Calculated properties

We ran r²SCAN ΔSCF on r²SCAN+rVV10 geometries on a surface Cu atom (bonded to 9 Cu, and to 2 C of the adsorbate; 0.1 Å below the adsorbate-free surface's top heavy atom) beside the adsorbed product of the step C5H5* → C5H4* + H* (earlier: Cp is adsorbed alone) on bare Cu(111) (coverage 1.14 per nm²) (remark: its lab check passed, but had no case like this; the product may have lower forms) and found that its Cu 2p3/2 binding energy (referenced to the Fermi level, calibrated to one measured line) is 932.82 eV, its Cu 2p3/2 BE shift from the substrate signal is 0.02 eV, its initial-state term of ΔE_B(Cu 2p3/2) relative to the substrate line is 0.04 eV and its Cu 2p3/2 XPS shift due to final-state effects, measured from the substrate's own peak is -0.02 eV.